r²SCAN run on CaNiPdGeSi (P4/nmm), 1 + 1 superlattice finished: formation energy from the elements = -0.7 eV atom⁻¹